Calculated properties

## Mg3Pd2Au4Zn3 (space group No. 44)
GGA-PBEsol results
remark: doubtful: the cell and its end members may not have kept one structure
ΔH_mix relative to MgPd2Zn (I4/mmm) and MgAu2Zn (I4/mmm): 5.966 meV per atom